DFT results

According to r2SCAN meta-GGA, UB (C2/m) has an E_hull (compound itself excluded from the hull) of 52 meV atom⁻¹ and a total density of states (TDOS) at EF of 0.85 per eV per atom. According to r2SCAN meta-GGA, Cl2 Cu2 O1 (Fddd) has an E_hull (compound itself excluded from the hull) of 5 meV atom⁻¹. According to r2SCAN meta-GGA, Pa1 Pt1 Si1 (P3m1) has an E_hull (compound itself excluded from the hull) of -133 meV atom⁻¹ and a total density of states (TDOS) at EF of 0.87 per eV per atom. At the DFT (PBE) level, Pb1 Pt2 Y2 (P4/mbm) shows an E_hull (compound itself excluded from the hull) of -27 meV atom⁻¹. At the r2SCAN+U+rVV10 level, Br2 Cl4 Mo1 Ti1 (C2) shows an E_hull (compound itself excluded from the hull) of 18 meV atom⁻¹. At the vdW-DF3-opt2 level, Cu2 O4 P1 (I-42m) shows an E_hull (compound itself excluded from the hull) of -6 meV atom⁻¹ and a total density of states (TDOS) at EF of 0.30 per eV per atom. At the r2SCAN meta-GGA level, Lu2ZrO4(SeO4) (I-4) shows an E_hull (compound itself excluded from the hull) of 19 meV atom⁻¹. According to r2SCAN meta-GGA, C2A (Ima2) has an E_hull (compound itself excluded from the hull) of -2 meV atom⁻¹.